Simulation summary

SevenNet-0 (machine-learned potential) gives Ga1 Mn1 Si1 (I4/mmm, No. 139) (ε_biax = +2% in the (001) plane) an energy relative to the unstrained cell of 5.824 meV/atom and a mean in-plane stress, positive in tension of 3.529 GPa. r2SCAN+D4 gives K4 Sb2 Zn1 (R3̄m, No. 166) (ε_biax = -2% in the (101̄0) plane) an energy relative to the unstrained cell of 3.568 meV/atom and a mean in-plane stress, positive in tension of -0.679 GPa. rVV10 gives S3 Se3 Sn2 Zr1 (P3m1, No. 156) ([112̄0] axis strained uniaxially by -0.75%) an energy relative to the unstrained cell of 0.434 meV/atom and a uniaxial stress, positive in tension of -0.744 GPa. LDA gives Sn3Si2Ge (Imm2) (-1.5% biaxial strain in the (001) plane) an energy relative to the unstrained cell of 4.369 meV/atom and a mean in-plane stress, positive in tension of -1.804 GPa. PBEsol+D3 predicts that sodium hydrosulfide (I4/m, No. 87) (ε_biax = +1.2% in the (001) plane) has an energy relative to the unstrained cell of 0.578 meV/atom and a mean in-plane stress, positive in tension of 0.718 GPa. SevenNet-0 (machine-learned potential) predicts that ZnWO4 (P2/c) (-1.2% uniaxial strain along [001]) has an energy relative to the unstrained cell of 0.843 meV/atom and a uniaxial stress, positive in tension of -1.957 GPa. PET-OMAD-S (machine-learned potential) predicts that Al1 Ca3 N3 (P4/mmm, No. 123) ([001] axis strained uniaxially by +1%) has an energy relative to the unstrained cell of 0.830 meV/atom and a uniaxial stress, positive in tension of 1.688 GPa. PET-OMAD-S+D3(BJ) (machine-learned potential) gives Ba2 Cd2 Cu2 S5 (C2/m, No. 12) ([001] axis strained uniaxially by +1%) an energy relative to the unstrained cell of 0.523 meV/atom and a uniaxial stress, positive in tension of 0.782 GPa. LDA gives clausthalite (lead selenide) (+1.8% [001]/[110] shear strain) an energy relative to the unstrained cell of 0.562 meV/atom and a shear stress of 0.370 GPa. PET-OMat-S (machine-learned potential) predicts that Cu1 Hf1 In1 Ni1 (F4̄3m, No. 216) (ε_biax = -1% in the (001) plane) has an energy relative to the unstrained cell of 1.306 meV/atom and a mean in-plane stress, positive in tension of -1.304 GPa. PET-OMat-S (machine-learned potential) predicts that Ca1 Cs1 P1 (P4/nmm, No. 129) (ε_biax = +1% in the (001) plane) has an energy relative to the unstrained cell of 0.945 meV/atom and a mean in-plane stress, positive in tension of 0.409 GPa. PET-OMAD-S (machine-learned potential) predicts that Ca2 O8 Sn3 (C2/m, No. 12) (+2% [010] uniaxial strain, lateral dimensions fixed) has an energy relative to the unstrained cell of 3.606 meV/atom and a uniaxial stress, positive in tension of 4.053 GPa. HSE06 predicts that orthorhombic copper germanium selenide ((010) in-plane biaxial strain of +1%, no out-of-plane cell relaxation) has an energy relative to the unstrained cell of 1.997 meV/atom and a mean in-plane stress, positive in tension of 1.418 GPa. MACE-MPA-0 (machine-learned potential) predicts that Au2 Mg1 Mn1 N2 Ni4 (I4/mmm, No. 139) (ε_biax = -3% in the (100) plane) (remark: not the ground state) has an energy relative to the unstrained cell of 18.38 meV/atom and a mean in-plane stress, positive in tension of -8.526 GPa. optB88-vdW predicts that Au1 La1 Se2 (Pnnm, No. 58) (ε_biax = -4.5% in the (010) plane) has an energy relative to the unstrained cell of 12.24 meV/atom and a mean in-plane stress, positive in tension of -1.574 GPa. PBEsol gives Au1 I4 Rb5 (I4/mmm, No. 139) (ε_biax = +0.5% in the (001) plane) an energy relative to the unstrained cell of 0.212 meV/atom and a mean in-plane stress, positive in tension of 0.142 GPa. r2SCAN+D3(BJ) predicts that LuSb2O4Cl (P4/mmm) (+0.8% biaxial strain in the (100) plane) has an energy relative to the unstrained cell of 0.794 meV/atom and a mean in-plane stress, positive in tension of 1.047 GPa. PET-OMat-S (machine-learned potential) predicts that Cd1 Pb1 Se4 Sn2 (C2/m, No. 12) (ε_biax = +3% in the (010) plane) has an energy relative to the unstrained cell of 9.947 meV/atom and a mean in-plane stress, positive in tension of 1.884 GPa. LDA predicts that Ga2 P1 Sb1 (R3m, No. 160) (ε_biax = -2.4% in the (0001) plane) has an energy relative to the unstrained cell of 13.38 meV/atom and a mean in-plane stress, positive in tension of -3.892 GPa. PBEsol predicts that Fr1 I2 K1 (R3̄m, No. 166) (ε_biax = +3% in the (0001) plane) has an energy relative to the unstrained cell of 3.128 meV/atom and a mean in-plane stress, positive in tension of 0.323 GPa. LDA gives Al2 As2 In1 N1 (P3m1, No. 156) (ε_biax = -3% in the (0001) plane) an energy relative to the unstrained cell of 20.99 meV/atom and a mean in-plane stress, positive in tension of -5.920 GPa. r²SCAN gives CuInSSe (I212121) (-0.75% uniaxial strain along [001]) an energy relative to the unstrained cell of 0.168 meV/atom and a uniaxial stress, positive in tension of -0.316 GPa. PET-MAD-S 1.6+D3(BJ) (machine-learned potential) predicts that Be3 Hg1 S3 Se1 (R3m, No. 160) ([112̄0] axis strained uniaxially by +1%) has an energy relative to the unstrained cell of 0.523 meV/atom and a uniaxial stress, positive in tension of 0.972 GPa. vdW-DF3-opt1 predicts that cadmium hafnate (R3̄, No. 148) (ε_biax = +2.4% in the (101̄0) plane) has an energy relative to the unstrained cell of 8.742 meV/atom and a mean in-plane stress, positive in tension of 4.493 GPa.